DFT results

Q: What does r²SCAN give for hexagonal Li$_2$O$_2$?
A: The shear modulus is 58 GPa and the Young's modulus is 140 GPa.

Task: estimate the r²SCAN result for EuEr$_2$S$_4$ (space group Pnma, No. 62).
Answer: shear modulus 37 GPa and Young's modulus 94 GPa

Q: What does r²SCAN+rVV10 give for PrGeO (space group R$\bar{3}$m, No. 166)?
A: The shear modulus is 54 GPa and the Young's modulus is 137 GPa.

Q: What does r²SCAN give for LaCrSe$_3$ (space group Pnma, No. 62)?
A: The shear modulus is 41 GPa and the Young's modulus is 105 GPa.

Task: estimate the r²SCAN result for Au6Cd8Al (space group R-3).
Answer: shear modulus 25 GPa and Young's modulus 68 GPa

Task: estimate the r²SCAN result for Ba$_3$SrNb$_2$O$_9$ (space group P6$_3$/m, No. 176).
Answer: shear modulus 39 GPa and Young's modulus 102 GPa

Q: What does r²SCAN+U give for SrLaFeSnO$_6$ (space group P2$_1$, No. 4)?
A: The shear modulus is 81 GPa and the Young's modulus is 209 GPa.

Task: estimate the r²SCAN result for Sc5Si6 (space group Cmmm).
Answer: shear modulus 69 GPa and Young's modulus 171 GPa

Q: What does r²SCAN give for Ca$_2$Pd$_3$Sb$_4$ (space group I4/mmm, No. 139)?
A: The shear modulus is 20 GPa and the Young's modulus is 53 GPa.

Task: estimate the r²SCAN result for CaRu2Ge2 (space group I4/mmm).
Answer: shear modulus 56 GPa and Young's modulus 144 GPa

Q: What does r²SCAN give for columbite-type MgV$_2$O$_6$ (space group Pbcn, No. 60)?
A: The shear modulus is 67 GPa and the Young's modulus is 175 GPa.

Task: estimate the r²SCAN+rVV10 result for Cu3Au-type Zr$_3$In.
Answer: shear modulus 57 GPa and Young's modulus 144 GPa

Q: What does r²SCAN give for BaIrIn$_4$ (space group Pmma, No. 51)?
A: The shear modulus is 32 GPa and the Young's modulus is 80 GPa.

Q: What does r²SCAN+rVV10 give for CdGaSbS (space group R3m, No. 160)?
A: The shear modulus is 26 GPa and the Young's modulus is 68 GPa.

Task: estimate the r²SCAN result for In3AlO6 (space group R3).
Answer: shear modulus 83 GPa and Young's modulus 217 GPa

Q: What does r²SCAN give for MgTi$_5$O$_{11}$ (space group Cmc2$_1$, No. 36)?
A: The shear modulus is 62 GPa and the Young's modulus is 161 GPa.